With PBEsol, we obtain for tetragonal BaCuGaSi2 (I-4m2) a compression modulus of 77 GPa.